Computed values

Compound & Symmetry & Case & Theory & Remark & Result \\
\hline
Hf1 O6 Pb1 Sr1 Ti1 & I$\bar{4}$, No. 82 & biaxially strained by +2% in the (100) plane & LAK & - & average electron effective mass 1.08 mₑ \\
Al6 As2 P1 Sb3 & P3m1, No. 156 & - & PBEsol & - & compression modulus 63 GPa \\
Co2 Si4 Ti1 Zr1 & Pm, No. 6 & +3% biaxial strain in (100), no Poisson relaxation & PBEsol & - & average distance from each atom to its closest neighbor 2.448 Å; shortest bond length from Co to its first coordination sphere 2.368 Å; longest center-to-vertex distance in the Co coordination polyhedron 2.621 Å \\
HfSSe & C2/m & - & PBE+D3(BJ) & doubtful & average electron effective mass 0.43 mₑ \\